{"formula": "Y2MnS4", "sg": "Cmc21", "case": "N substituting for S (site 4 of 4), 1 in 16", "xc": "DFT (PBEsol)", "remark": "not the ground state", "substitution energy [eV]": 1.59}
{"formula": "HgTe (mercury telluride)", "sg": "F-43m", "case": "Mn_Hg defect, 1 out of 16", "xc": "DFT (PBEsol)", "substitution energy [eV]": 0.46}
{"formula": "infinite-layer SrCuO2", "case": "As_Cu defect, 1 out of 8", "xc": "DFT (PBEsol)", "remark": "doubtful", "substitution energy [eV]": -0.77}
{"formula": "Li3LaNb4O12", "sg": "Im-3", "case": "Zr_Nb defect, 1 out of 8", "xc": "DFT (r2SCAN)", "substitution energy [eV]": -2.26}